First-principles data

LC-ωPBE-D3(BJ)/SMD//B3LYP-D4 gives Si–Ge bond cleavage in SiH(GeH₃)(OH)-GeH₃ (SiGe cluster model) by HF₂⁻ and NH₄⁺ in aqueous solution (1 M pre-complexed etchant, +3 explicit H2O, associative route) (remark: this method missed its lab check; the change with temperature is unreliable; ωB97M-V's barriers for Ge and SiGe are far above those from measured etch rates) a common logarithm of the transition-state theory (TST) rate per bond per second with 1 molar pre-associated etchant at 80 °C of 0.4.
PBE0-D3(BJ)/SMD//B3LYP-D4 predicts that the aqueous oxidation of the Si-B bond of SiH2(OH)-BH3⁻ (a cluster model of boron-doped silicon) by ClO⁻ (+3 explicit H2O, 1 M etchant, 1-step oxidation) (remark: this method missed its lab check; the change with temperature is unreliable; continuum solvation is poor at so high a charge; only the oxidant's O transfer was searched, and its Cl transfer may be much faster) has a base-10 logarithm of the per-bond Eyring rate in s⁻¹ at 80 °C and an etchant concentration of 1 mol L⁻¹ of 0.1.